{"formula": "potassium molybdate(VI)", "sg": "No. 12", "xc": "GW (G₀W₀@r2SCAN)", "theoretical band gap [eV]": 7.4}
{"formula": "ordered GeSe0.5S0.5", "sg": "No. 160", "xc": "r2SCAN+rVV10", "bulk modulus [GPa]": 40}
{"formula": "Ba2Zr6N9", "sg": "No. 2", "xc": "r2SCAN", "volume [Å³/atom]": 15}
{"formula": "SrGeTeO6", "sg": "No. 149", "xc": "r2SCAN", "density [g/cm³]": 5.25, "energy above competing phases [meV/atom]": -62, "cohesive energy [eV/atom]": 4.74}
{"formula": "Co17Ni12", "sg": "I-43m", "xc": "r2SCAN", "volume [Å³/atom]": 11}
{"formula": "thallous selenide", "sg": "No. 194", "xc": "HSE06", "theoretical band gap [eV]": 0.0}
{"formula": "W35C37", "sg": "Amm2", "case": "(102) surface", "xc": "r2SCAN", "surface energy [J/m2]": 3.8}
{"formula": "LiAlGe2P4", "sg": "No. 82", "xc": "the study of doping limits (r2SCAN, against HSE06's band edges)", "p-type doping limit above the valence-band top [eV]": 0.86, "n-type doping limit below the conduction-band bottom [eV]": 0.49, "lower doping limit [eV]": 0.49}